First-principles data

When the (110) face of tetragonal ordered HfTa₀.₅Nb₀.₅C₂ in P4/mmm (9.1 Å film) is calculated with RPBE, the work function Φ is 3.1 eV.

When the point defect Pb_Nb in tetragonal TiNbCN in P4/mmm (1 in 8) is calculated with PBEsol, the unit-cell edge length a is 3.105 angstrom, the unit-cell edge length c is 4.363 angstrom, the mean distance between the dopant and its 6 nearest neighbours is 2.266 angstrom and the change in average atomic volume is 2.788 %.

When a two-dimensional (2D) nanosheet of monoclinic Bi₃SbSe₃Te₃ in Pm (1 layer) is calculated with LDA, the electron affinity χ is 5.0 eV.

When a thin (010)-oriented layer of ordered Sr₀.₅Ca₀.₅H₂ (about 14 Å thick (on the ordered crystal's own axes)) is calculated with HSE06, the IP is 4.5 eV.